{"compound": "cubic Ir", "space_group": "Fm-3m, #225", "system": "cleavage through a sheet of Sc on Ir sites in the (111) plane, 3.91 Sc atoms/nm² (1 per 4 primitive surface cells), charge-neutral supercell, cleaved between atomic layers 2.22 Å apart", "method": "RPBE on rescaled r2SCAN geometries", "remark": "the same calculation in r2SCAN missed its lab check", "change in the relaxed work of separation per Sc atom (its segregation energy from the crystal to the new surface, negative if it embrittles) [eV]": -0.24, "relative change in the relaxed work of separation (from the pure crystal's) [%]": -3.6}